Simulation summary

| compound | system | theory | remark | result |
|---|---|---|---|---|
| gas-phase ligand exchange Co(Me-amd)2 + SiH2Cl2 → Co(Me-amd)Cl + SiH2ClN(C(CH3)(NCH3))(CH3) | Me-amd: N,N'-dimethylacetamidinate | r2SCAN-D4//ωB97X-D3(BJ) | not checked against measurements; DFT didn't confirm the whole path | transition-state enthalpy (298 K, quartet, step 2 of 2) relative to infinitely separated reactants -34.5 kJ mol⁻¹ |
| gas-phase ligand exchange Ir(Me-amd)(CO)2 + Si2H6 → IrH(CO)2 + CH3NC(CH3)N(CH3)SiH2SiH3 | Me-amd: N,N'-dimethylacetamidinate | PW6B95-D3(BJ)//ωB97X-D3(BJ) | not checked against measurements | 298 K enthalpy of the transition structure for elementary step 1 of 2 on the singlet PES relative to infinitely separated reactants 35.4 kJ mol⁻¹ |